DFT results

Calculations on the (111)-oriented fcc Cu/fcc Ir bimetallic interface (the lowest in energy of 3 small samples, listed from the bottom up, matched at 13:12 surface cells, strained by up to 1.7%, each crystal's close-packed rows turned from the last one's by 16°, with about 25% of the atoms exchanged at random between the two interfacial planes) with r2SCAN meta-GGA (remark: the mixing is imposed, and needn't be stable) yield a shortest Cu–Ir bond length at the Cu(bottom)/Ir(top) interface of 2.41 Å.